DFT results

Task: estimate the r2SCAN+rVV10 result for CuGa$_2$ITe$_3$ (Cm).
Answer: E$_f$ -0.37 eV per atom